Calculated properties

[LDA] FeGa₃ [P4₂/mnm], (0 0 1) surface, film 16.2 angstroms in thickness: work function φ = 4.68 eV